Simulation summary

compound & space group & theory & volume [Å³ per atom] \\
\hline
La3RuGa & Fmmm & PBEsol & 25.3 \\